Simulation summary

Q: What does GGA-PBE give for a 2D sheet of molybdenum diselenide (in-plane uniaxial ε = +2%, ⊥ shortest lattice translation) (remark: without LO-TO splitting)?
A: The maximum zone-center phonon frequency (no LO-TO splitting) is 339 1/cm.